r2SCAN+rVV10 run on alpha-cristobalite SiO₂ (101) surface carrying 4.9 × 10¹⁴ single silanols/cm², band of the O-H stretch of weakly hydrogen-bonded OH bonded to Si and Zn (one mode per cell) at the reacting site before the step Zn-O-H* + Hf(NMe2)4 → Zn-O-Hf(NMe2)3* + HNMe2 (earlier: ZnMe2 binds at O-H and loses Me as CH4, then H2O replaces the grafted group's Me with OH, releasing CH4), slab model with a cell area of 1.6 nm² (remark: such values missed their lab check in r2SCAN+rVV10) finished: harmonic vibrational frequency = 3673 cm⁻¹, harmonic frequency of the deuterated isotopologue (D replacing H) = 2676 cm⁻¹